ordered Cd₀.₇₅Hg₀.₂₅S₀.₇₅Se₀.₂₅ (space group R3m), Ga-for-Hg substitution, substitution level 1/4 / r2SCAN / lattice parameter a: 4.213 Å / lattice parameter c: 41.08 Å / mean dopant–neighbour distance over the 4 closest atoms: 2.377 Å / per-atom volume change ΔV/V_0: -0.587 %